First-principles data

Fe + Hf system (two neutral atoms in free space), lowest electronic state obtained, classical binary collision, repulsive part of the potential only, energy in the centre-of-mass frame; scalar-relativistic CCSD(T) (remark: not checked against measurements; less sure, as one determinant describes the pair poorly); transport cross section at 100 eV: 3.77 Å²; transport cross section at 300 eV: 2.53 Å²
an isolated pair of neutral Be and B atoms, lowest electronic state found, classical scattering by the repulsive part of the potential, by centre-of-mass energy; scalar-relativistic Hartree-Fock (remark: not checked against measurements); transport cross section at 100 eV: 0.909 Å²; transport cross section at 300 eV: 0.368 Å²; transport cross section at 1000 eV: 0.115 Å²; transport cross section at 3000 eV: 0.0300 Å²